Simulation summary

crystal & space group & method & formation energy [eV/atom] \\
\hline
LuIrSn & P-62m & r2SCAN & -0.89 \\
Zr$_{3}$Hf & No. 194 & r2SCAN & 0.01 \\
In$_{6}$Se$_{7}$ & No. 11 & r2SCAN & -0.65 \\
TiGe$_{2}$O$_{6}$ & No. 136 & r2SCAN+U & -2.35 \\
NiLaSi$_{2}$ & No. 63 & r2SCAN & -0.83 \\
Pt$_{3}$Ta & No. 59 & r2SCAN & -0.76 \\
MoNdBO$_{6}$ & No. 14 & r2SCAN+D4 & -2.83 \\
Fe3P6O20 & C2221 & r2SCAN+U & -2.18 \\
Cu$_{2}$BaS$_{2}$ & No. 62 & HSE06 & -1.14 \\
C-type aluminum metaphosphate & - & r2SCAN & -2.55 \\
SmFeAl$_4$ & P2$_1$/m & r2SCAN & -0.34 \\
AlGaN$_{2}$ & No. 26 & HSE06 & -1.03 \\